Simulation summary

Formula	Space group	Functional	Smallest vertical gap relative to the band gap Eg, both from DD-r2SCANH [eV]
Bi3NbO7	P-1	DD-r2SCANH with spin-orbit coupling	0.15
MgGa2GeN4	Pmn21	DD-r2SCANH with spin-orbit coupling	0.00
KPS2	Cc	DD-r2SCANH	0.05
Li2TaNbRh2In2	R3m	DD-r2SCANH with spin-orbit coupling	0.22
InTaO4	I41md	DD-r2SCANH with spin-orbit coupling	0.00
NaAsSeS	Pm	DD-r2SCANH with spin-orbit coupling	0.06
Lu2O3	Ia-3	DD-r2SCANH with spin-orbit coupling	0.00
InSnTaO6	P42nm	DD-r2SCANH with spin-orbit coupling	0.00
aragonite (CaCO3)	-	DD-r2SCANH	0.01
BeAl2Se4	I-42m	DD-r2SCANH with spin-orbit coupling	0.00
CuAuAl2Te4	I-42m	DD-r2SCANH with spin-orbit coupling	0.00
Mg2Pt3O8	P63mc	DD-r2SCANH with spin-orbit coupling	0.02
Rb3MgTiBr9	P6322	DD-r2SCANH with spin-orbit coupling	0.03
CuHg2AlS4	I-4	DD-r2SCANH with spin-orbit coupling	0.00
Mg2Sb3(BF4)4F9	P3	DD-r2SCANH with spin-orbit coupling	0.03
Mg2TaN3	Cmc21	DD-r2SCANH with spin-orbit coupling	0.17
Be3Al9C3N7	R3m	DD-r2SCANH	0.85
LiMgScWN4	Pc	DD-r2SCANH with spin-orbit coupling	0.40
Ca2CrRe2O12	C2/c	DD-r2SCANH with spin-orbit coupling	0.00
LiTaO2	R3m	DD-r2SCANH with spin-orbit coupling	0.00
NaTlSe	F-43m	DD-r2SCANH with spin-orbit coupling	0.65
InAlP2	I-42d	DD-r2SCANH with spin-orbit coupling	0.00
BeGeN2	Pna21	DD-r2SCANH with spin-orbit coupling	0.00
Cs2GeCl3F	Pnma	DD-r2SCANH with spin-orbit coupling	0.00
RbLi2I2Br	P-4m2	DD-r2SCANH with spin-orbit coupling	0.02
CaMg2(CO3)3	Cc	DD-r2SCANH	0.03
WO3	Fd-3m	DD-r2SCANH with spin-orbit coupling	0.33
delafossite CuAlO2	R-3m	DD-r2SCANH with spin-orbit coupling	0.49
Mg(XeF2)2(AsF6)2	Pbam	DD-r2SCANH with spin-orbit coupling	0.00
RaSiO3	Pnma	DD-r2SCANH with spin-orbit coupling	0.00
PbCdF6	R-3	DD-r2SCANH with spin-orbit coupling	0.00
BiVTeO6	P-421m	DD-r2SCANH with spin-orbit coupling	0.00